compound  symmetry  case  method  result
NiAs-type niobium monosulfide  -  +2% biaxial strain parallel to (0001)  r2SCAN  out-of-plane strain ε<sub>⊥</sub> for the (0001) orientation -1.479 %
Si2CGe  P-4m2  +2% biaxial strain in the (001) plane  PBE  N(E) within ~0.2 eV of E<sub>F</sub> 0.146 states/eV per atom; energy relative to the unstrained structure 5.260 meV per atom; ⟨σ<sub>∥</sub>⟩ (tension positive) 2.987 GPa
hafnium palladium silicide (HfPdSi<sub>2</sub>)  #51  fixed HfNiSi<sub>2</sub> cell  r2SCAN  N(E) within ~0.2 eV of E<sub>F</sub> 0.435 states/eV per atom
tin zinc oxide (Sn<sub>5</sub>ZnO<sub>6</sub>)  #25  -  PBE+D3(BJ)  electron band mass 0.48 m_e